compound  system  method  remark  result
rock salt ZnO with Sc on 4.17% of the cation sites and compensating vacancies on 2.08% of the cation sites  stress-free, one quasi-random Zn45Sc2O48 cell  r2SCAN+rVV10  -  effective coordination number of Sc 5.9; mean bond length of Sc 2.112 Å; effective coordination number of Zn 6.0; mean bond length of Zn 2.126 Å; effective coordination number of O 5.9; mean bond length of O 2.125 Å
tetragonal (P42/nmc) phase of Hf0.5Zr0.5O2 with cation-site Sc on 6.25% of cation sites and anion-site F on 3.12% of anion sites  stress-free, one quasi-random Hf15Zr15Sc2O62F2 cell  r2SCAN+rVV10  -  effective coordination number of Sc 6.1; mean bond length of Sc 2.114 Å; effective coordination number of Hf 6.4; mean bond length of Hf 2.129 Å; effective coordination number of Zr 6.7; mean bond length of Zr 2.156 Å
tetragonal (P42/nmc) phase of ZrO2 with cation-site Sc on 12.5% of cation sites and anion-site F on 6.25% of anion sites  stress-free, one quasi-random Zr28Sc4O60F4 cell  r2SCAN+rVV10  -  effective coordination number of Sc 6.4; mean bond length of Sc 2.133 Å; effective coordination number of Zr 6.6; mean bond length of Zr 2.149 Å; effective coordination number of O 3.3; mean bond length of O 2.144 Å
Pbcn-ZrO2 containing 6.25 at.% Sc (cation basis) and 3.12 at.% F (anion basis)  stress-free, one quasi-random Zr30Sc2O62F2 cell  r2SCAN+rVV10  -  effective coordination number of Sc 5.9; mean bond length of Sc 2.095 Å; effective coordination number of Zr 5.7; mean bond length of Zr 2.093 Å; effective coordination number of O 2.9; mean bond length of O 2.092 Å
polar orthorhombic (Pca21) HfO2 with Sc on 6.25% of the cation sites and compensating vacancies on 1.56% of the O sites  (111) film at -1% biaxial strain, one quasi-random Hf30Sc2O63 cell  r2SCAN+rVV10  -  effective coordination number of Sc 6.3; mean bond length of Sc 2.129 Å; effective coordination number of Hf 6.7; mean bond length of Hf 2.122 Å; effective coordination number of O 3.4; mean bond length of O 2.121 Å
polar orthorhombic HfO2 (space group Pca2_1) with 3.12% of the cations replaced by Sc and 1.56% of the anions replaced by H  stress-free, one quasi-random Hf31ScO63H cell  r2SCAN+rVV10  -  effective coordination number of Sc 6.9; mean bond length of Sc 2.150 Å; effective coordination number of Hf 6.8; mean bond length of Hf 2.130 Å; effective coordination number of O 3.4; mean bond length of O 2.129 Å
polar orthorhombic (Pca21) Hf0.5Zr0.5O2 with Ga on 3.12% of the cation sites, Sc on 3.12% of the cation sites and compensating vacancies on 1.56% of the O sites  stress-free, one quasi-random Hf15Zr15GaScO63 cell  r2SCAN+rVV10  -  effective coordination number of Sc 6.5; mean bond length of Sc 2.143 Å; effective coordination number of O 3.4; mean bond length of O 2.128 Å
polar orthorhombic (Pca21) ZrO2 with Sc on 18.8% of the cation sites and compensating vacancies on 4.69% of the O sites  stress-free, one quasi-random Zr26Sc6O61 cell  r2SCAN+rVV10  a more distorted form of the stress-free polar phase is lower  effective coordination number of Sc 6.0; mean bond length of Sc 2.120 Å; effective coordination number of Zr 6.6; mean bond length of Zr 2.142 Å; effective coordination number of O 3.4; mean bond length of O 2.139 Å